## Cs2SrMnBr6 (P-3m1, no. 164), neutral native manganese interstitial (Mn_i), periodic cell with 30 atoms
DFT-PBEsol results
net magnetic moment of the simulation cell (spin only): 18 μB
highest spin magnetic moment among all atomic sites: 4.419 μB

## Hg2Sb2O7 (Fd-3m, no. 227)
DFT-PBEsol results
near-Fermi-level density of states (DOS, window half-width ≈ 0.4 eV): 0.250 states/eV per atom

## Ti3InAl2 (P4/mmm), Mo substituting for Ti (next to 8 Al and 4 Ti), 1 in 12
optB88-vdW results
near-Fermi-level density of states (DOS, window half-width ≈ 0.4 eV): 0.811 states/eV per atom

## Ga3AlSiO8 (Cm, no. 8), nitrogen dopant on an oxygen site (NO) (site 6 of 8), 1 of 16 replaced
DFT-r2SCAN results
net magnetic moment of the simulation cell (spin only): 1 μB
highest spin magnetic moment among all atomic sites: 0.623 μB

## ZrTi4VN6 (P1), neutral Ti vacancy (site 4 of 4), 36-atom cell
DFT-r2SCAN results
average outward displacement of the defect's nearest neighbors: 0.071 Å
maximum displacement of a host atom from its unrelaxed position: 0.203 Å

## Zr4P3S (R-3m, no. 166)
optB88-vdW results
near-Fermi-level density of states (DOS, window half-width ≈ 0.4 eV): 0.468 states/eV per atom

## Co3Ni3Si4 (Pmm2, no. 25)
DFT-r2SCAN results
near-Fermi-level density of states (DOS, window half-width ≈ 0.4 eV): 0.547 states/eV per atom
spin polarization ratio near the Fermi energy: -19.94 %
highest spin magnetic moment among all atomic sites: 1.300 μB

## cubic perovskite BaMoO3 (Pm-3m, no. 221), scandium dopant on a barium site (ScBa), with 14.3% scandium
DFT-r2SCAN results
remark: doubtful: the cell's symmetry or starting geometry may have kept it from a lower structure
a: 4.017 Å
mean dopant–neighbour distance over the 12 closest atoms: 2.755 Å
ΔV_atom/V_atom: -1.603 %

## Ba4Mg5Y, (110)-oriented film, approximately 12 Å thick, indexed in the ordered unit cell, with La on the outermost Ba sites
vdW-DF2 results
work function φ: 3.56 eV

## NaPb2O6I (P21/c), F substituting for O (site 3 of 3), 1 in 24
evGW@r2SCAN results
computed widest band gap in the vicinity of the Fermi level: 2.672 eV
computed energy separation between the highest filled and lowest empty states: 2.672 eV

## thortveitite-type Sc2Si2O7, rhenium dopant on a scandium site (ReSc), 1 of 8 replaced
DFT-r2SCAN results
net magnetic moment of the simulation cell (spin only): 2 μB

## ordered In0.625Al0.375As0.5Sb0.5 (R3m, no. 160), germanium dopant on an antimony site (GeSb) (site 4 of 4), 1 of 12 replaced
DFT-r2SCAN results
a: 4.343 Å
cell parameter along the c axis: 85.87 Å
mean dopant–neighbour distance over the 4 closest atoms: 2.510 Å
ΔV_atom/V_atom: -1.224 %

## Hf4Ta4TeSe3 (I4mm)
r2SCAN-L results
remark: doubtful: it includes the strain energy of another functional's geometry
E_f: -0.71 eV/atom

## AuCoS2 (P2/c, no. 13)
DFT-r2SCAN results
E_f: -0.40 eV/atom

## SrRuGe3 (P6_3/mmc, no. 194), neutral missing strontium atom (VSr), periodic cell with 30 atoms
v2-sregTM results
near-Fermi-level density of states (DOS, window half-width ≈ 0.4 eV): 0.455 states/eV per atom

## Ti3Rh2Pt2 (C2/m), Fe substituting for Pt, 1 in 8
BEEF-vdW results
remark: doubtful: it includes the strain energy of another functional's geometry
ΔE_sub: 1.54 eV